WC gives MgCd7Ga (space group Fmm2) a density of electronic states g(E) within roughly 0.4 eV on either side of the Fermi level of 0.344 states/eV per atom.

vdW-DF-cx gives Ti2Co3Ni4Al5 (space group No. 99) a density of electronic states g(E) within roughly 0.4 eV on either side of the Fermi level of 0.699 states/eV per atom.

DFT (r2SCAN) predicts that a neutral arsenic-on-carbon antisite (next to 6 Nb) in ZrNbCAs (space group No. 164) (32 atoms/cell) has a density of electronic states g(E) within roughly 0.4 eV on either side of the Fermi level of 0.257 states/eV per atom.

MS-PBEl predicts that a neutral nitrogen interstitial defect in YAg2Si2 (space group No. 139) (25 atoms/cell) has a density of electronic states g(E) within roughly 0.4 eV on either side of the Fermi level of 0.234 states/eV per atom.

DFT (r2SCAN) predicts that As substituting for Ir in VIr3 (space group Pm-3m) (4.17% As) has a density of electronic states g(E) within roughly 0.4 eV on either side of the Fermi level of 0.677 states/eV per atom.

DFT (r2SCAN) predicts that Ti3Co2Pd2As4 (space group No. 6) has a density of electronic states g(E) within roughly 0.4 eV on either side of the Fermi level of 0.633 states/eV per atom.

HSEsol predicts that a neutral S vacancy (site 1 of 5) in Hf2Zr2TaS10 (space group P-3m1) (45-atom cell) has a density of electronic states g(E) within roughly 0.4 eV on either side of the Fermi level of 0.277 states/eV per atom.

TASK gives an yttrium substitutional on chromium in MoSi2-type Cr2Al (substitution level 1/18) a density of electronic states g(E) within roughly 0.4 eV on either side of the Fermi level of 0.710 states/eV per atom.

DFT (r2SCAN) gives a lanthanum substitutional on hafnium (13-fold site) in Hf5Te4 (space group No. 87) (20% La substitution) a density of electronic states g(E) within roughly 0.4 eV on either side of the Fermi level of 0.743 states/eV per atom.

optB88-vdW gives ordered In0.5Ga0.5Se (space group No. 123) a density of electronic states g(E) within roughly 0.4 eV on either side of the Fermi level of 0.402 states/eV per atom.

DFT-PBEsol gives Li substituting for Ga in Fe4GaAl5 (space group P4/mmm) (1 in 4) a density of electronic states g(E) within roughly 0.4 eV on either side of the Fermi level of 0.898 states/eV per atom, a spin polarization near E_F of -35.68 % and a highest spin moment of any atom of 0.872 μB.

r2SCAN+SOC gives ordered Ta0.5Nb0.5W0.5Mo1.5 (space group No. 11) a density of electronic states g(E) within roughly 0.4 eV on either side of the Fermi level of 0.497 states/eV per atom.

r2SCAN+SOC predicts that a zinc substitutional on gallium (site 2 of 2) in Sc9Ga3O2 (space group No. 164) (substitution level 1/6) has a density of electronic states g(E) within roughly 0.4 eV on either side of the Fermi level of 0.821 states/eV per atom.

DFT-PBEsol gives TaPd6Zn (space group P4/mmm) a density of electronic states g(E) within roughly 0.4 eV on either side of the Fermi level of 0.503 states/eV per atom.

r2SCAN+rVV10 predicts that an aluminum substitutional on titanium (site 1 of 2) in ordered Hf0.2Ti0.8Se1.6Te0.4 (space group No. 164) (substitution level 1/12) has a density of electronic states g(E) within roughly 0.4 eV on either side of the Fermi level of 0.322 states/eV per atom.

r2SCAN+rVV10 gives La2Ir3Ga (space group No. 166) a density of electronic states g(E) within roughly 0.4 eV on either side of the Fermi level of 0.511 states/eV per atom.